Simulation summary

A Zn atom (bonded to 5 O at 1.94 to 2.35 Å) in amorphous Ga-Zn-O with Ga:Zn = 1:5 (defect-free, quenched sample 4) was studied in LAK on r2SCAN geometries (remark: such values missed their lab check; a learned potential made the glass), where its C_Q(⁶⁷Zn) equals 18.5 MHz.